Ag₀.₂₃₃Cu₀.₇₆₇GaO₂ [R3̄m, #166], random solid solution by DFT (r2SCAN) → mean nearest-neighbor Ag–O bond distance 2.04 angstrom, mean nearest-neighbor Cu–O bond distance 1.87 angstrom
BaB₂Se₄ [Cccm, #66], Br(Se) center, Wyckoff position 8l (0.25, 0.89, 0), growth limit with the lowest defect formation energy by r2SCAN+rVV10 with HSE06 band edges → formation energy for E_F in the middle of the band gap 1.77 eV
orthorhombic cadmium diphosphide(110), outermost layer Cd, subsurface CdP₂, from the bulk band edges by DFT (r2SCAN) → EA 3.29 eV
β-tin(II) sulfide [Cmcm, #63], P(S) center by hybrid DFT (HSE06) (remark: By its imaginary polar vibration the perfect crystal would distort at 0 K, and these numbers are for the undistorted form) → E(0/-) - E_VBM 0.00 eV, E_CBM - E(0/-) 0.56 eV
Sr3Ga3TaSi2O14 [P321], (10-10) surface, ending in O over Sr, from the bulk band edges by hybrid DFT (HSE06) → IP 8.06 eV
Ti₄FeS₈ [C2/m, #12], v(Fe)⁰ center, iron chemical potential at its upper limit by DFT (r2SCAN) → unrelaxed defect formation energy 0.70 eV, change in net magnetic moment -2 Bohr magnetons
FeVCl6 [C2/c] by r2SCAN+U+rVV10 → convex hull distance ΔE_hull 0.0 meV per atom, ρ_calc 2.87 g cm⁻³
3R-silver indium oxide(112̄0), outermost layer AgInO₂, subsurface AgInO₂, from the bulk band edges by hybrid DFT (HSE06) → EA 4.09 eV
In3AlSb4 [P-43m], O on Sb's site by hybrid DFT (HSE06) → E(+/-) - E_VBM 0.38 eV, E_CBM - E(+/-) 0.46 eV
Al₇GaN₈ [Cm, #8], Alᵢ center by r2SCAN with HSE06 band edges → E(3+/+) - E_VBM 2.96 eV, E_CBM - E(3+/+) 2.26 eV, E(+/0) - E_VBM 4.57 eV, E_CBM - E(+/0) 0.66 eV
LaSeF (lanthanum fluoroselenide) [P6₃/mmc, #194], v(F) center, growth conditions giving the lowest defect formation energy by r2SCAN with HSE06 band edges → defect formation energy at the valence band maximum (q = +1) -2.24 eV, defect formation energy at the valence band maximum (q = 0) 0.28 eV
Sr₆YGaB₆O₁₈(112̄0) [R3̄, #148], outermost layer SrO, subsurface Sr, from the bulk band edges by hybrid DFT (HSE06) → EA -1.39 eV
CaF2 [Fm-3m], Y on Ca's site next to a vacancy of Ca by hybrid DFT (HSE06) (remark: the host may rearrange around Y_Ca–v_Ca(+1)) → E(+/0) - E_VBM 1.27 eV, E_CBM - E(+/0) 8.18 eV
MgHgO2 [R-3m], La on Hg's site by DD-RSH-CAM (remark: further charges may be stable) → E(2+/+) - E_VBM 0.68 eV, E_CBM - E(2+/+) 3.62 eV, E(+/0) - E_VBM 3.58 eV, E_CBM - E(+/0) 0.73 eV
Rh2O3 [Pbcn], neutral O vacancy, site 4c at 0 0.55 0.25, O-rich by DFT (r2SCAN) → unrelaxed defect formation energy 3.39 eV, change in net magnetic moment 0.0 Bohr magnetons
antiperovskite Sr3PbO [Pm-3m], (100) surface, ending in half a plane of Sr2O over SrPb by r2SCAN+rVV10 → surface relaxation Δz of the outer Sr atoms (relative to the slab center, outward positive) -0.17 angstrom, surface relaxation Δz of the outer O atoms (relative to the slab center, outward positive) -0.21 angstrom
In₄CdAs₄Se [R3m, #160], Se(As) center, 3a (0, 0, 0.05) by hybrid DFT (HSE06) → E(+/0) - E_VBM 0.43 eV, E_CBM - E(+/0) 0.00 eV
YV₀.₇₅Mn₀.₂₅O₃ [Pnma, #62], random solid solution by r2SCAN+U → average magnitude of the local V spin moment (atomic spheres) 1.40 Bohr magnetons, average magnitude of the local Mn spin moment (atomic spheres) 3.75 Bohr magnetons
Cs2NaAl3F12 [R-3m], (0001) surface, ending in half a plane of Na over Cs by DFT (r2SCAN) → surface relaxation Δz of the outer Na atoms (relative to the slab center, outward positive) -0.49 angstrom
gillespite-type CrCaSi₄O₁₀(001), outermost layer half a plane of Ca, subsurface CrO₄, from the bulk band edges by hybrid DFT (HSE06) → IP 4.74 eV
InAg₂PtSc₄(101̄1) [R3̄m, #166], outermost layer half a plane of In, subsurface Sc by DFT (r2SCAN) → work function Φ 3.66 eV
Sr6GaN5 [P63/mcm], (0001) surface, ending in half a plane of Sr over 2 N, from the bulk band edges by DFT (r2SCAN) (remark: The ionisation energy lies outside the usual range, so it may be wrong) → EA 1.79 eV
GaYF₆(110) [Fm3̄m, #225], outermost layer 2 F, subsurface YGaF₂ by DFT (r2SCAN) → offset of occupied surface levels above the VB edge 2.92 eV, unoccupied surface-state position below the conduction band edge 0.33 eV, mean tensile surface stress (τ_11 + τ_22)/2 -0.3 N/m
MnCuLaSe₃(001) [P2₁/m, #11], outermost layer Se, subsurface MnSe, from the bulk band edges by DFT (r2SCAN) → EA 4.26 eV